Simulation summary

When ordered Zr0.5Ti0.5Si2(110) in Pmma (7.6-Å-thick slab) is calculated with DFT-r2SCAN, the surface energy is 1.66 J/m2.
We ran DFT-PBEsol on VCo3(0001) in P6_3/mmc (6.0-Å-thick slab) (remark: doubtful) and found that its surface energy is 2.97 J/m2.